Computed values

LAK on r2SCAN geometries run on amorphous InGaZnO4 of low density (4.75 g/cm³), In atom (with a share of the trapped electrons; neighbours O at 2.01, 2.19 and 2.31 Å; nearest metal In at 2.72 Å; 2.7 Å from the defect) at interstitial H (charge -1; as a hydroxyl; nearest metals Zn at 2.6 Å, Zn at 2.6 Å, In at 2.7 Å, Ga at 2.8 Å and Ga at 3.1 Å) (remark: such values missed their lab check, which had only other elements; a learned potential made the glass; metals trap two of the electrons, and in HSE06 such forms are almost never as stable as charge +1) finished: ¹¹⁵In quadrupole coupling C_Q (eQV_zz/h) = -487 MHz, asymmetry parameter η of the electric field gradient tensor = 0.46